DFT results

We ran optB88-vdW//rev-vdW-DF2 on the reaction MoHCp(CO)3(g) → Mo(s) + 1/2 C2H4(g) + 2 C2H2(g) + 3 CO(g) (remark: this method missed its lab check, putting depositions too far uphill) and found that its electronic reaction energy is 6.86 eV, its reaction free energy with each gas at 1 bar (200 °C) is 3.23 eV, its reaction free energy with each gas at 1 bar (300 °C) is 2.53 eV and its reaction free energy with each gas at 1 bar (400 °C) is 1.84 eV.